Formula & Symmetry & Theory & Result \\
\hline
PbLa$_7$GaAl$_7$O$_{24}$ & P1, No. 1 & r2SCANh & calculated E$_g$^SOC 1.51 eV; mass per unit volume 6.89 g/cc; energy above the convex hull of competing phases 36 meV atom⁻¹ \\
Ag$_{15}$Cd$_8$InSi$_8$Se$_{24}$S$_8$ & P1, No. 1 & HSEsol & calculated E$_g$^SOC 1.20 eV; mass per unit volume 5.38 g/cc; energy above the convex hull of competing phases 51 meV atom⁻¹ \\
K$_{40}$Cu$_8$PtO$_{16}$Se$_7$ & I4/mmm, No. 139 & HSEsol & calculated E$_g$^SOC 2.58 eV; mass per unit volume 2.69 g/cc; energy above the convex hull of competing phases 7 meV atom⁻¹ \\
HgBe$_7$Te$_8$ & P1, No. 1 & HSE & calculated E$_g$^SOC 2.17 eV \\
Cs6Ag3Ta2SbTe12 & Fddd & HSE & calculated E$_g$^SOC 0.65 eV \\
Ca$_{23}$PdSn$_4$O$_{32}$ & P2/m, No. 10 & r2SCANh & calculated E$_g$^SOC 1.47 eV; mass per unit volume 3.91 g/cc; energy above the convex hull of competing phases 43 meV atom⁻¹ \\
Rb$_{24}$La$_7$ReO$_{24}$ & Pm, No. 6 & r2SCANh & calculated E$_g$^SOC 0.74 eV; mass per unit volume 4.28 g/cc; energy above the convex hull of competing phases 125 meV atom⁻¹ \\
YAl$_{15}$N$_{16}$ & Pmm2, No. 25 & HSE & calculated E$_g$^SOC 3.74 eV \\
Mg$_3$HfSn$_4$I$_{18}$ & P3, No. 143 & HSE & calculated E$_g$^SOC 2.15 eV; mass per unit volume 4.29 g/cc; energy above the convex hull of competing phases 36 meV atom⁻¹ \\
(NO2)8Ag(PF6)7F6 & Cmmm & HSE06+D3 & calculated E$_g$^SOC 3.44 eV; mass per unit volume 2.64 g/cc; energy above the convex hull of competing phases 20 meV atom⁻¹ \\
Mg8TiBe8Sn15P32 & P-4 & r2SCANh & calculated E$_g$^SOC 1.75 eV; mass per unit volume 3.63 g/cc; energy above the convex hull of competing phases 57 meV atom⁻¹ \\
Li$_6$Cd$_2$ZnSi$_3$Se$_{12}$ & Pc, No. 7 & HSE & calculated E$_g$^SOC 3.52 eV \\
Ba23ZnSb8(BO3)8 & P3m1 & HSEsol & calculated E$_g$^SOC 1.49 eV; mass per unit volume 5.06 g/cc; energy above the convex hull of competing phases 21 meV atom⁻¹ \\
Mg2ZnTe3O12 & P-31m & HSE & calculated E$_g$^SOC 3.42 eV; mass per unit volume 5.54 g/cc; energy above the convex hull of competing phases 66 meV atom⁻¹ \\
Y$_4$Bi$_4$AuRhSn$_6$O$_{28}$ & P1, No. 1 & r2SCANh & calculated E$_g$^SOC 1.13 eV; mass per unit volume 7.68 g/cc \\
Li$_6$CoAs$_8$O$_{24}$ & C2, No. 5 & r2SCAN+U & calculated E$_g$^SOC 3.00 eV \\